Calculated properties

We ran r²SCAN+SOC on SrCaMgTe3 (C2/c, No. 15) and found that its calculated Eg (direct) is 2.209 eV.
We ran r²SCAN+D3(BJ) on CdHOBr (P63mc, No. 186) and found that its calculated energy gap is 2.2 eV.
When HfGeO4 (I41/amd, No. 141) is calculated with DFT (r2SCAN), the conduction-band effective mass is 0.47 m0.
When GaAl3N3P (Amm2, No. 38) (under uniaxial strain of -1.5% in the [010] direction) is calculated with DFT (r2SCAN) (remark: doubtful: the gap is so narrow that the bands may be crossed or inverted), the calculated energy gap is 0.0 eV.
We ran PET-OMat-S (machine-learned potential) on ordered In0.2Ga0.8As0.4Sb0.6 (R3m, No. 160) (under uniaxial strain of +1.5% in the [0001] direction) and found that its lowest optical-branch frequency at the BZ center (negative for an imaginary mode) is 32.02 cm-1.
We ran hybrid DFT (HSE06) on AlPd3 (Pm-3m) and found that its cell volume per atom is 15 Å³ per atom.
When Co3Ag2Sn (C2/m, No. 12) is calculated with PET-OMat-S (machine-learned potential) (remark: without LO-TO splitting), the highest optical phonon frequency at Γ is 223 cm-1.
We ran DFT (r2SCAN) on CsNaAu2F8 (Imm2) (remark: doubtful: it relaxed to a cell whose proportions differ from the given one's by over 8%) and found that its cell volume per atom is 17 Å³ per atom.
When WNb6Pd (I4/mmm, No. 139) is calculated with r²SCAN+rVV10, the density of states within about 0.2 eV of the Fermi energy is 0.719 states/eV per atom.
We ran DFT-LDA on Au3Pd2In (P-6m2, No. 187) and found that its calculated energy gap is 0.0 eV.
When ordered ZnGe0.5Si0.5SbAs (C2, No. 5) is calculated with MACE-MPA-0 (machine-learned potential), the K0 is 55 GPa.
We ran hybrid DFT (HSE06) on ordered Sn0.25Ge0.5Si0.25O2 (Immm, No. 71) and found that its cell volume per atom is 10 Å³ per atom.